1. α-cristobalite SiO2(101) with 4.9 single silanols per nm², band of the bend of HfH bonded to four O (one mode per cell) at the reacting site after the step O-Hf(OMe)3* → O-HfH(OMe)2* + H2C=O (earlier: Hf(OMe)4 monomer binds at O-H and loses OMe as MeOH), 1.6 nm² cell: GGA-PBEsol (remark: such values missed their lab check in r2SCAN+rVV10; another conformer than in r2SCAN+rVV10; the product may have lower forms) harmonic vibrational frequency 650 cm-1